crystal; system; functional; remark; isotropic ¹⁴N hyperfine coupling a [MHz]; axial ¹⁴N hyperfine coupling b (A∥ = a + 2b) [MHz]; quadrupole coupling eQVzz/h of ¹⁴N [MHz]; field-gradient asymmetry η; net spin on the atom (in its Voronoi cell) [electrons]; net s spin on the atom (in its PAW sphere) [electrons]
aluminum nitride; Sc_Al–v_N, charge +2, spin 1/2, about Cs symmetry, nucleus: N with 4 Al at 1.82 to 1.91 Å, 4.71 Å from the atom with the most spin, mean of 2 alike; hybrid DFT (HSE06); -; 3.89; 1.30; 0.29; 0.77; 0.024; 0.002
h-boron nitride; Al_B center, at the measured lattice, charge -1, spin 1/2, about Cs symmetry, nucleus: N with 2 B at 1.41 Å and 1 Al at 1.78 Å, 3.63 Å from the atom with the most spin, mean of 2 alike; hybrid DFT (HSE06); this charge is never the stable one; 3.54; 0.52; -1.97; 0.13; 0.008; 0.001